Computed values

| formula | symmetry | method | frequency of the lowest Γ-point optical mode (negative values denote imaginary frequencies) [cm^-1] |
|---|---|---|---|
| tin aluminum selenide (SnAlSe) | P4/nmm | MACE-MPA-0 (machine-learned potential) | -60.15 |
| lead cadmium tin sulfide (Pb₂CdSn₂S₅) | R3̄m | PBEsol | 38.54 |